| Compound | Symmetry | System | Functional | Remark | Result |
|---|---|---|---|---|---|
| wurtzite gallium(III) nitride | No. 186 | V$_\text{Ga}$–F$_\text{N}$ center, charge +1, spin 1, about Cs symmetry, nucleus: N with 3 Ga at 1.92 to 1.93 Å, with the most spin, mean of 2 alike | HSE | the ground state is unsure | isotropic ¹⁴N hyperfine coupling a 18.1 MHz; axial ¹⁴N hyperfine coupling b (A∥ = a + 2b) 18.9 MHz; quadrupole coupling eQVzz/h of ¹⁴N 4.15 MHz; field-gradient asymmetry η 0.05; net spin on the atom (in its Voronoi cell) 0.834 electrons; net s spin on the atom (in its PAW sphere) 0.023 electrons |
| β-silicon nitride | - | Ge$_\text{N}$ center, charge -2, spin 1/2, on the N site with 3 Si at a mean 1.74 Å, about Cs symmetry, nucleus: N with 3 Si at 1.72 to 1.76 Å, 3.09 Å from the atom with the most spin | PBEsol on HSE06 geometries | this charge is never the stable one | isotropic ¹⁴N hyperfine coupling a 26.5 MHz; axial ¹⁴N hyperfine coupling b (A∥ = a + 2b) 1.63 MHz; quadrupole coupling eQVzz/h of ¹⁴N -2.13 MHz; net spin on the atom (in its Voronoi cell) 0.055 electrons |
| 2H-aluminum nitride | - | P$_\text{Al}$ center, charge -3, spin 1/2, about C1 symmetry, nucleus: N with 3 Al at 1.79 to 1.80 Å, 2.65 Å from the atom with the most spin | r2SCAN on HSE06 geometries | this charge is never the stable one; in a test radical the isotropic part was over 25% off the all-electron value | isotropic ¹⁴N hyperfine coupling a 36.4 MHz; axial ¹⁴N hyperfine coupling b (A∥ = a + 2b) 7.06 MHz |